Simulation summary

| crystal | functional | result |
|---|---|---|
| a Σ3(111) grain boundary in W, second form, with its tight atom taken out | r2SCAN (our DFT code, on a learned potential's structure, mesh ang: 32) | energy of segregation per defect -4.21 eV |
| Σ = 5 (210) coincidence-site-lattice boundary in Cu with O occupying interstitial void 2 in a 2-fold cell | r2SCAN (our DFT code, on a learned potential's structure, mesh ang: 48) | energy of segregation per defect -1.12 eV; E_GB 0.37 J m⁻² |
| S-doped Cu Σ5(210) GB (interstitial site 1 + loose-site substitution) | r2SCAN (our DFT code, on a learned potential's structure, coarse mesh) | energy of segregation per defect -1.44 eV |
| Σ5(210) GB of Ir with the loose-site Ir atom replaced by S | r2SCAN (VASP, on a learned potential's structure, coarse mesh, spin orbit: True) | energy of segregation per defect -2.17 eV |